Simulation summary

InGaN2 [No. 156], (0001) biaxial strain, ε = +1.5%
functional: PET-OMAD-S (machine-learned potential)
lowest zone-centre optic mode frequency (negative when imaginary): 102.6 1/cm